Computed values

| Crystal | Symmetry | Case | Theory | Remark | E_vac − E_CBM [eV] | experiment |
|---|---|---|---|---|---|---|
| LiAgF2(1 0 0) surface | Pmn21 | 4.7 Å thick layer | DFT-PBE | - | 4.16 | - |
| Pb2SeS | - | two-dimensional (2D) nanosheet | DFT-PBEsol | - | 3.13 | - |
| Li2MgZrO4(1 0 0) surface | I-4m2 | 10.5 Å thick layer | DFT-PBEsol | - | 2.21 | - |
| CrBr3 | - | two-dimensional (2D) nanosheet | DFT-r2SCAN | - | 4.56 | - |
| 3R-MoSSe | R3m | sheet, 4 layers | PBE+D3(BJ) | doubtful | 5.72 | - |
| ZrO2 | - | (010)-oriented slab, thickness t ≈ 8 Å | DFT (LDA) | - | 1.38 | - |
| MgZnO2(11-20) surface | P3m1 | 9.8 Å thick layer | WC | - | 3.67 | - |
| SnPt2Se6 | C2/m | two-dimensional (2D) nanosheet, 1-layer | r2SCAN+rVV10 | - | 4.53 | - |
| Sb4AsTe4Br | - | sheet | DFT-r2SCAN | doubtful | 4.58 | - |
| K2PtC2(11-20) surface | P-3m1 | 10.2 Å thick layer | DFT (LDA) | - | 1.59 | - |
| In2SeS | R3m | two-dimensional (2D) nanosheet, number of layers: 4 | RPBE+D3 | doubtful | 4.35 | - |
| MnReS4 | P-1 | two-dimensional (2D) nanosheet, 1-layer | vdW-DF-C09 | - | 4.94 | - |
| Al2NP | P3m1 | (11-20) surface, 6.9 Å film | PBE+D3(BJ) | - | 3.57 | - |
| Ga2TeSe | P63mc | two-dimensional (2D) nanosheet, number of layers: 2 | revTPSS | doubtful | 3.76 | - |
| BiSb3Se6 | - | two-dimensional (2D) nanosheet | PBEsol+D3(BJ) | - | 5.14 | - |
| In2O3 | Pbcn | (010) surface, 8.3 Å film | BLYP | - | 5.62 | In2O3 (Ia-3): electron affinity = 4.5 eV |